{"formula": "Mo(cyclo[CCHCHCHCH])(CO)2(NO)* on the Mo(111) surface", "xc": "rev-vdW-DF2", "longest C–O bond in the adsorbed species [Å]": 1.39, "length of the Mo–N bond in the adsorbed state [Å]": 2.00, "length of the N–O bond in the adsorbed state [Å]": 1.40}